DFT results

According to hybrid DFT (HSE06), YSr2O3 (P-3m1) (P-3m1 ordering, 17% unlike pairs) has a calculated band gap of 0.00 eV.
At the rVV10 level, C6H16I2N2Pd (C2/c) (under an applied pressure of 1 GPa) shows a mean electron effective mass of 1.02 m_e.
At the DFT (PBEsol) level, Cu2Mg2Sr3As4 (P-3m1) shows a hole mass (harmonic mean over directions) of 0.109 m_e.
According to r2SCAN+SOC, Mo8Nb2Ta (C2/m) (biaxially strained by +2% in the (001) plane) has a density of states within about 0.4 eV of the Fermi level of 0.505 states/eV per atom.
According to r2SCAN+D3(BJ), CO2 (P42/mnm) (at 1.5 GPa) has a mean electron effective mass of 0.74 m_e.
At the DFT (r2SCAN) level, AmOCl (P4/nmm) (+2.25% uniaxial strain along [110]) (remark: doubtful) shows a calculated band gap of 0.00 eV.
According to BEEF-vdW, bcc Nb ([001] axis strained uniaxially by -2%) has a density of states within about 0.2 eV of the Fermi level of 1.598 states/eV per atom, a mean Fermi velocity of 5.305 10⁵ m/s, an energy relative to the unstrained cell of 3.422 meV/atom and a uniaxial stress, positive in tension of -2.949 GPa.
At the hybrid DFT (HSE06) level, Ta2Mg2O7 (C2/m) ([100] axis strained uniaxially by -1.5%) shows an onset of strong absorption (10 per μm) of 6.106 eV, a reflectance at 589 nm of 8.901 %, a refractive index at 589 nm of 1.850, an extinction coefficient at 589 nm of 0.000, a refractive index at 193 nm of 2.521 and an extinction coefficient at 193 nm of 0.473.